Computed values

intermetallic Sc5Ni2Sn (space group Fmmm), substitutional palladium impurity at the nickel site, substitution level 1/8 by MS1 -> density of states within about 0.4 eV of the Fermi level 1.073 states/eV per atom
zirconium vanadium selenide (ZrVSe4) (space group P2/m), substitutional arsenic impurity at the selenium site (next to 1 V and 2 Zr), 25% As doping by r²SCAN+SOC -> density of states within about 0.4 eV of the Fermi level 0.483 states/eV per atom, net spin moment of the cell 0.579 μB, largest spin moment on one atom 0.994 μB, largest orbital moment on one atom, in size 0.026 μB
intermetallic Ca2PtPdSn4 (space group Amm2), neutral vacancy on the platinum sublattice, periodic cell with 32 atoms by MS-PBEl -> density of states within about 0.4 eV of the Fermi level 0.362 states/eV per atom
intermetallic TiMo4 (space group R-3m) by r²SCAN+SOC -> density of states within about 0.4 eV of the Fermi level 0.566 states/eV per atom
calcium tungsten nitride (Ca3WN3) (space group P6_3/m) by r²SCAN -> density of states within about 0.4 eV of the Fermi level 0.353 states/eV per atom
magnesium lanthanum zinc silicide (MgLa2Zn4Si3) (space group C222) by vdW-DF3-opt2 -> density of states within about 0.4 eV of the Fermi level 0.327 states/eV per atom
Sn3Si5C3Ge5 (space group Pm), substitutional antimony impurity at the germanium site (site 1 of 5), substitution level 1/10 by HSE06 -> density of states within about 0.4 eV of the Fermi level 0.107 states/eV per atom
intermetallic LaV6Sn6 (space group P6/mmm), substitutional germanium impurity at the tin site (site 1 of 3), substitution level 1/18 by HSEsol -> density of states within about 0.4 eV of the Fermi level 0.373 states/eV per atom
tantalum aluminum boride (Ta3AlB8) (space group P6/mmm) by r²SCAN (remark: doubtful: the average over energy may be far from the value at the Fermi level itself, and can even change the other way) -> density of states within about 0.4 eV of the Fermi level 0.226 states/eV per atom
Sc4WRu5 (space group P4/mmm), neutral W-on-Ru antisite (site 1 of 3), 40-atom cell by r²SCAN -> density of states within about 0.4 eV of the Fermi level 0.641 states/eV per atom
Ba2CdReO6 (space group Fm-3m), Lu substituting for Ba, 1 in 8 by r²SCAN+D3(BJ)-ATM -> density of states within about 0.4 eV of the Fermi level 0.332 states/eV per atom, spin polarisation near the Fermi level 96.65 %, net spin moment of the cell 5 μB, largest spin moment on one atom 0.675 μB
intermetallic TiPd2 (space group I4/mmm) by optPBE-vdW -> density of states within about 0.4 eV of the Fermi level 0.667 states/eV per atom
intermetallic ZrRuPdGa (space group I-4m2), neutral ruthenium-on-palladium antisite defect, periodic cell with 32 atoms by r²SCAN -> density of states within about 0.4 eV of the Fermi level 0.349 states/eV per atom
intermetallic Ti4CoRh (space group P4/mmm) by GGA-PBEsol -> density of states within about 0.4 eV of the Fermi level 0.837 states/eV per atom
NiCu5 (space group Amm2), neutral Cu-on-Ni antisite, 36-atom cell by r²SCAN -> density of states within about 0.4 eV of the Fermi level 0.448 states/eV per atom
Mg2RhAl3 (space group R-3m), Co substituting for Rh, 1 in 4 by optB86b-vdW -> density of states within about 0.4 eV of the Fermi level 0.382 states/eV per atom